Task: estimate the r2SCAN+rVV10 result for a free-standing (-101) film of 16 cation layers cut from monoclinic (P21/c) HfO2 (bare) (remark: not checked against measurements).
Answer: surface energy (mean of both faces) 1.85 J/m², energy relative to the bulk monoclinic (P21/c) phase 250.2 meV per cation and magnitude of the difference between its faces' vacuum levels 0.00 eV

Q: What does LDA on r2SCAN+rVV10 geometries give for a free-standing (110) slab of nonpolar orthorhombic (Pbcn) ZrO2 with 4 cation layers (indexed on a 5.0 × 5.6 × 5.2 Å cell, with 2 H2O taken up on each face per 39 Å² cell) (remark: the same calculation in r2SCAN+rVV10 missed its lab check; the Pbcn crystal isn't quite a minimum; it may have no barrier to the lower form; only metastable)?
A: The surface energy (mean of both faces, relative to the crystal and free H2O at 0 K) is -0.17 J/m² and the energy change from the bare film (per H2O taken up, negative if favorable) is -1.983 eV.

Q: What does HSE06 on r2SCAN+rVV10 geometries give for a vacuum-separated Hf0.5Zr0.5O2 (111) slab containing 2 cation layers and constructed from the monoclinic structure (space group P21/c) (Hf and Zr in alternate planes, with 4 × (O replaced by 2 F) on each face per 49 Å² cell) (remark: not checked against measurements; it may have no barrier to the lower form; only metastable)?
A: The surface energy (mean of both faces, relative to the crystal and free HF and H2O at 0 K) is -0.69 J/m², the energy relative to the bulk monoclinic (P21/c) phase and free HF and H2O at 0 K is -527.8 meV per cation, the energy change from the bare film (per O replaced by 2 F, taking up HF and giving off H2O, negative if favorable) is -1.497 eV, the magnitude of the difference between its faces' vacuum levels is 0.03 eV and the change in ionisation energy from the bare film (from the bulk band edge, mean of both faces) is 2.99 eV.